DFT results

HSE06 on r²SCAN+rVV10 geometries predicts that HfO₂:Sr (Pca2₁, 6.25% cation-site substitution, 3.12% of O sites vacant for charge balance) ((001) film at 0% biaxial strain, one quasi-random Hf30Sr2O62 cell, lowest unconstrained path found for polarization reversal in 32 formula units) (remark: not checked against measurements) has a switching barrier Eb of 30.0 meV per formula unit.
r²SCAN + T-matrix and Boltzmann transport predicts that Fe substituting for In (Fe_In) in bixbyite In₂O₃ (S6-symmetric In site, charge +1, 4 unpaired electrons, no free-carrier scattering, 1e20 defects/cm³) (remark: this method missed its lab check on dopants that give free carriers; the defect's scattering is probably a little low; leaves out scattering by the defect's spin or reorientation; the change in the bonds probably reaches beyond the atoms calculated) has a lattice thermal conductivity suppression (1 − κL/κL,0) at 300 K of 10 % and a defect-induced thermal resistivity at 300 K of 8.5 m K/kW.
r²SCAN+rVV10//rev-vdW-DF2 gives SiCl₂N(CH₃)₂ bound to the Si-terminated (210) face of HfSi (unit cell with b < c < a) (remark: the same calculation in rev-vdW-DF2 missed its lab check; some starts fell apart, so it may be short-lived) a ΔEf (references: CH₄(g), NH₃(g), SiH₄(g), HCl(g), H₂(g)) of -2.05 eV.
r²SCAN+rVV10 predicts that a shorted capacitor of polar (Pca21) Hf0.5Zr0.5O2 (001) between RuAl(110) electrodes (8 cation planes thick, ordered alloy, CsCl-type RuAl strained to fit the film, abrupt single-domain model, polarization counted from cubic fluorite, with 1/2 O added for each outermost cation at its top interface, polarized toward the top interface, planes counted from the interface that the polarization points away from) (remark: not checked against measurements) has a layer-averaged cation Bader charge (cation layer 7) of 2.66 e and a layer-averaged cation Bader charge (cation layer 8) of 2.50 e.